Computed values

rev-vdW-DF2 predicts that RhCl(PF3)2* + AlH2* → Rh(PF3)2* + AlH2Cl* on Rh(111) has a transition-state Rh–Cl bond length for the bond being broken of 2.67 Å, a length of the forming Cl-Al bond in the transition state of 2.75 Å, a ν_imag of the transition state (magnitude, slab frozen) of 68 cm⁻¹, a total net Bader charge of the adsorbed species in the TS geometry of 0.58 e and a ZPE difference between transition state and initial state of -0.01 eV.